r2SCAN predicts that orthorhombic BaCa2Ge4 (#71) has an absorption of a small sphere in water (400 to 700 nm) of 11 μm²/μm³ and an absorption of a small sphere in water (700 to 1350 nm) of 10 μm²/μm³.